| crystal | case | theory | remark | O 1s binding energy shift in the initial-state approximation, relative to the O mean in the pristine film [eV] | initial-state O 1s core-level binding energy shift relative to the same atom in the defect-free structure [eV] |
|---|---|---|---|---|---|
| amorphous InGaZnO4 of low density (5.53 g/cm³) | O atom (bonded to 1 In, 1 Ga and 1 Zn; 3.53 Å from the defect) at an O vacancy (charge +2; the missing O was bonded to 2 In, 1 Ga and 1 Zn; nearest metals Zn at 2.2 Å, In at 2.5 Å, In at 2.6 Å, Ga at 3.0 Å and Ga at 3.3 Å) | r²SCAN | not checked against measurements; a learned potential made the glass; includes a lasting rearrangement of the glass; without the cell's charged background, about 0.2 eV higher per unit of positive charge; with the core hole its sign may differ | 0.45 | 0.20 |